HISS run on O vacancy near the amorphous SiO2/amorphous InGaZnO4 interface, 1.2 Å into the amorphous InGaZnO4 from interface 2, at a site bonded to 3 In (remark: one site in one model; a metastable level in HSE06; the glass itself may hold the carrier; includes a wider rearrangement of the stack; not converged with the cell's size; a lower structure may be missing; the same calculation in HSE06 missed its lab check) finished: E(+2/+1) − E_V, with E_V of amorphous InGaZnO4 = 3.08 eV
TASK run on an O vacancy with added S near the interface of amorphous Al2O3 on amorphous InGaZnO4, 0.2 Å into the amorphous InGaZnO4 from interface 1 (remark: one site in one model; a metastable level in HSE06; the glass itself may hold the carrier; includes a wider rearrangement of the stack; the same calculation in HSE06 missed its lab check) finished: E(+4/+3) − E_V, with E_V of amorphous InGaZnO4 = 2.07 eV